crystal & system & theory & distance from W to O (the 2 nearest O) [Å] & stretching force constant between W and O (the 2 nearest O) [eV/Å²] & distance from W to O (the 3rd to 6th nearest O) [Å] & stretching force constant between W and O (the 3rd to 6th nearest O) [eV/Å²] \\
\hline
argutite (germanium dioxide) & W at the Ge position, defect charge +1, spin magnetic moment 1 μ$_B$ & PBEsol & 1.94 & 9.6 & 1.95 & 12.5 \\